{"formula": "bare a-InGaZnO4", "case": "etch step CF4(g) → CF3 (on 1 O) + F (on 1 Ga and 1 Zn) (CF4 breaking its C-F bond), 1.16 nm² slab model", "xc": "transition-state theory on RPBE//r2SCAN+rVV10", "remark": "not checked against measurements; one patch of a glass that a learned potential made", "log10 of the elementary-step rate per free surface site in s⁻¹ from the gas at p = 1 Torr and T = 25 °C": -37.0, "log10 of the elementary-step rate per free surface site in s⁻¹ from the gas at p = 1 Torr and T = 250 °C": -20.1, "log10 of the elementary-step rate per free surface site in s⁻¹ from the gas at p = 1 Torr and T = 600 °C": -10.9}
{"formula": "methylated amorphous SiO2 (a model of SiOCH), with 2.8 Si-CH3 and 1.4 OH per nm², carrying the product of O-H* + Mo(NtBu)2(NMe2)2 → O-Mo(NtBu)2(NMe2)* + HNMe2", "case": "reaction Mo(NtBu)2(NMe2)* + H2 → MoH(NtBu)(NHtBu)(NMe2)*, at a gas pressure of 10 Pa, in a 1.45 nm² simulation cell", "xc": "transition-state theory on optB88-vdW//r2SCAN+rVV10", "remark": "not checked against measurements; one patch of a glass that a learned potential made; the product can fall back, so it assumes a further step that takes 1 s; the reference surface relaxed to a lower form; the slab may have a lower form; with estimated vibrations", "log10 of the net turnover frequency in s⁻¹ at 150 °C, neglecting competing reactions": -15.6, "log10 of the net turnover frequency in s⁻¹ at 250 °C, neglecting competing reactions": -12.5, "log10 of the net turnover frequency in s⁻¹ at 350 °C, neglecting competing reactions": -12.2, "log10 of the net turnover frequency in s⁻¹ at 450 °C, neglecting competing reactions": -12.1}